First-principles data

1. the 180° domain wall on (010) in polar orthorhombic (Pca21) ZrO2, with the tetragonal pattern reversed and the polar layers in register, which is locally Pbca, at +2% biaxial strain across the polar axis: r²SCAN (remark: not checked against measurements) DW energy 45.1 mJ/m², domain-wall migration barrier for a one-step move of the whole wall, oxygen crossing the cation plane 222.1 mJ/m², change in polarization across the wall, with oxygen crossing the cation plane 145.1 μC/cm²
2. the 180° domain wall on (100) in polar orthorhombic (Pca21) HfO2, with the tetragonal pattern reversed and the polar layers in register: HSE06 on r²SCAN+rVV10 geometries (remark: not checked against measurements) DW energy 317.5 mJ/m², domain-wall migration barrier for a one-step move of the whole wall, oxygen crossing the cation plane 31.5 mJ/m²